{"compound": "Ti6PtPd", "space_group": "Pm-3", "method": "r²SCAN", "enthalpy of formation [eV atom⁻¹]": -0.5}
{"compound": "CaRuAs", "space_group": "P-6m2", "method": "PBEsol+SOC", "remark": "doubtful: it includes the strain energy of another functional's geometry", "enthalpy of formation [eV atom⁻¹]": -0.4}
{"compound": "HfCuPtPd", "space_group": "Pmmm", "method": "HSE", "remark": "doubtful: it includes the strain energy of another functional's geometry", "enthalpy of formation [eV atom⁻¹]": -0.7}
{"compound": "CaNiSiGe2", "space_group": "I4mm", "method": "r²SCAN", "enthalpy of formation [eV atom⁻¹]": -0.4}